Simulation summary

At the DFT (r2SCAN) level, Ca2Ni7InP3 (space group I-4m2) shows a states at the Fermi level per eV per atom of its element (Ca 3d) of 0.18, a states at the Fermi level per eV per atom of its element (Ni 3d) of 0.66, a states at the Fermi level per eV per atom of its element (In 5s) of 0.030, a states at the Fermi level per eV per atom of its element (In 5p) of 0.25 and a states at the Fermi level per eV per atom of its element (P 3p) of 0.37.
According to DFT (r2SCAN), La2YNi4Ga2 (space group C2/m) has a states at the Fermi level per eV per atom of its element (La 5d) of 0.66, a states at the Fermi level per eV per atom of its element (La 4f) of 0.072, a states at the Fermi level per eV per atom of its element (Y 4d) of 0.55, a states at the Fermi level per eV per atom of its element (Ni 3d) of 0.47, a states at the Fermi level per eV per atom of its element (Ga 4s) of 0.030 and a states at the Fermi level per eV per atom of its element (Ga 4p) of 0.47.
At the DFT (r2SCAN) level, YPd8 (space group I4/mmm) shows a states at the Fermi level per eV per atom of its element (Y 4d) of 0.14 and a states at the Fermi level per eV per atom of its element (Pd 4d) of 1.06.
According to DFT (r2SCAN), Ba3Ag3Sn (space group C2/m) has a states at the Fermi level per eV per atom of its element (Ba 5d) of 0.59, a states at the Fermi level per eV per atom of its element (Ag 4d) of 0.027, a states at the Fermi level per eV per atom of its element (Sn 5s) of 0.022 and a states at the Fermi level per eV per atom of its element (Sn 5p) of 0.60.
At the DFT (r2SCAN) level, Pd3Cu2Au3 (space group Immm) shows a states at the Fermi level per eV per atom of its element (Pd 4d) of 0.26, a states at the Fermi level per eV per atom of its element (Cu 3d) of 0.096 and a states at the Fermi level per eV per atom of its element (Au 5d) of 0.086.
According to DFT (r2SCAN), BaCaPt2As2 (space group P-3m1) has a states at the Fermi level per eV per atom of its element (Ba 5d) of 0.34, a states at the Fermi level per eV per atom of its element (Ca 3d) of 0.25, a states at the Fermi level per eV per atom of its element (Pt 5d) of 0.61, a states at the Fermi level per eV per atom of its element (As 4s) of 0.028 and a states at the Fermi level per eV per atom of its element (As 4p) of 0.81.
According to DFT (r2SCAN), Y3Rh2Au (space group P4/mmm) has a states at the Fermi level per eV per atom of its element (Y 4d) of 0.51, a states at the Fermi level per eV per atom of its element (Rh 4d) of 0.44 and a states at the Fermi level per eV per atom of its element (Au 5d) of 0.10.
According to DFT (r2SCAN), HfZr2FeCu2Al3 (space group Amm2) has a states at the Fermi level per eV per atom of its element (Hf 5d) of 1.15, a states at the Fermi level per eV per atom of its element (Zr 4d) of 1.10, a states at the Fermi level per eV per atom of its element (Fe 3d) of 1.16, a states at the Fermi level per eV per atom of its element (Cu 3d) of 0.19 and a states at the Fermi level per eV per atom of its element (Al 3p) of 0.37.
According to DFT (r2SCAN), Ca2Au3Al5 (space group Cmc2_1) has a states at the Fermi level per eV per atom of its element (Ca 3d) of 0.38, a states at the Fermi level per eV per atom of its element (Au 5d) of 0.068 and a states at the Fermi level per eV per atom of its element (Al 3p) of 0.36.
At the DFT (r2SCAN) level, Sc3PdAg2 (space group P4/mmm) shows a states at the Fermi level per eV per atom of its element (Sc 3d) of 0.86, a states at the Fermi level per eV per atom of its element (Pd 4d) of 0.19 and a states at the Fermi level per eV per atom of its element (Ag 4d) of 0.073.
According to DFT (r2SCAN), YMgZr2Ir4 (space group R-3m) has a states at the Fermi level per eV per atom of its element (Y 4d) of 0.15, a states at the Fermi level per eV per atom of its element (Zr 4d) of 0.31 and a states at the Fermi level per eV per atom of its element (Ir 5d) of 0.44.
At the DFT (r2SCAN) level, HfPd3Au2 (space group Cmmm) shows a states at the Fermi level per eV per atom of its element (Hf 5d) of 0.60, a states at the Fermi level per eV per atom of its element (Pd 4d) of 0.13 and a states at the Fermi level per eV per atom of its element (Au 5d) of 0.084.